Simulation summary

## N_O in low-density a-InGaZnO4 (4.75 g/cm³), at an O site originally bonded to Zn at 2.06 Å, In at 2.07 Å, In at 2.09 Å
DD-PBE0 results
remark: a learned potential made the glass; not checked against measurements, and a related check on crystals missed; one site in one model
O-vacancy filling reaction energy vs. ½N2 (q_empty = 0, q_filled = -1, E_F at CBM, favorable below zero): 0.61 eV
O-vacancy filling reaction energy vs. ½N2 (q_empty = +2, q_filled = -1, E_F at CBM, favorable below zero): -1.79 eV